Task: estimate the DFT (PBEsol) result for KCu4As2 (space group R-3m) (at the r2SCAN equilibrium geometry).
Answer: average Fermi velocity 6.66 ×10⁵ m/s

Task: estimate the B2GP-PLYP-D3(BJ)//ωB97X-D3(BJ) result for the gas-phase dissociation Me2S2 → CH3SS + CH3 (parent molecule: dimethyl disulfide) (remark: not checked against measurements).
Answer: BDE at 0 K 2.37 eV